Simulation summary

Q: What does LAK on r²SCAN geometries give for an O atom (bonded to 2 In and 1 Zn at 1.99 to 2.10 Å) in non-crystalline InGaZnO4 formed by cooling at 270 kelvin per picosecond (defect-free, quenched sample 6) (remark: such values missed their lab check; a learned potential made the glass)?
A: The ¹⁷O quadrupole coupling constant (C_Q) is 3.21 MHz.